1. InGa5P6 (P3m1): PET-OMat-S (machine-learned potential) B0 72 GPa
2. BaPbF4 (P4/nmm): SevenNet-0+D3(BJ) (machine-learned potential) ΔHf -3.09 eV atom⁻¹
3. Ba2ZrTiO6 (P4/mmm), at 16 GPa: HSE06 calculated direct gap Eg,dir 3.602 eV
4. CsCoCl3 (P63/mmc): LDA net magnetization 0.60 μB/atom
5. Ba3HfTi2O9 (P4/mmm), +2% uniaxial strain along [001]: PBE calculated band gap 1.71 eV
6. In3GaTe4 (P3m1): PET-OMAD-S+D3(BJ) (machine-learned potential) elastic stiffness c44 11.63 GPa
7. TaW3S6Te2 (P-6m2), +3% biaxial strain in the (0001) plane: PBE+D3(BJ) cell volume per atom 20.2 A^3/atom
8. Y2Sc2InN5 (R3m), -1.5% biaxial strain in the (11-20) plane: PBE (remark: doubtful) me* 0.34 m0
9. CaMg2Pb (P4/mmm): PET-MAD-S 1.6 (machine-learned potential) lowest zone-centre optic mode frequency (negative when imaginary) 65.29 cm⁻¹
10. HfO2 (P42/nmc), +1.5% uniaxial strain along [100]: PBE E(ε) − E(0) 1.594 meV atom⁻¹, applied uniaxial stress (σ > 0 for tension) 2.999 GPa
11. ScInN2 (Pmm2), -1.5% biaxial strain in the (001) plane: PBEsol longest center-to-vertex distance in the N coordination polyhedron 2.328 Å, out-of-plane strain ε⊥ for the (001) orientation 0.974 %
12. Ga3AsSb2 (I-4m2), +2.4% uniaxial strain along [001]: PBEsol lowest zone-centre optic mode frequency (negative when imaginary) 50.07 cm⁻¹
13. Pb3Zr2TiO9 (Amm2), -4.5% biaxial strain in the (100) plane: r²SCAN a 4.208 Å, lattice constant b 16.64 Å, lattice parameter c 5.655 Å, theoretical density 8.354 g/cm^3, average nearest-neighbor distance 2.053 Å, shortest Pb–neighbor distance in the first coordination shell 2.395 Å
14. Ba2ZrHfO6 (P4/mmm): PBE static dielectric constant 57.9
15. LaTaSe4 (Cmc21), at 1 GPa: PBE calculated band gap 0.00 eV
16. anatase TiO2 (I41/amd), +3% biaxial strain in the (001) plane: PBEsol (remark: doubtful) lowest zone-centre optic mode frequency (negative when imaginary) 60.59 cm⁻¹
17. PbSi5C3Ge3 (P3m1): r²SCAN electronic density of states near the Fermi level (within about 0.4 eV) 0.090 states/eV per atom
18. WMoS4, sheet, on the lattice of WMoSe4: PBE average nearest-neighbor distance 2.444 Å, distance between the outermost atomic planes 3.049 Å, average distance from the S site to its 3 nearest neighbors 2.449 Å
19. Li2La2Si3O10 (I4/mmm): PBEsol me* 0.69 m0
20. scheelite SrWO4, at 5 GPa: MACE-MPA-0 (machine-learned potential) cell volume per atom 14.5 A^3/atom
21. Si3GeP4SeO (P1): MACE-MPA-0 (machine-learned potential) B0 45 GPa
22. MgZrInC (P-6m2): SevenNet-l3i5 (machine-learned potential) B0 62 GPa
23. Hf3Zr4Sn (Pmm2): PBE electronic density of states near the Fermi level (within about 0.2 eV) 0.970 states/eV per atom
24. MgCd2HgTe4 (Pm), -2.25% uniaxial strain along [010], other dimensions held: PBEsol me* 0.06 m0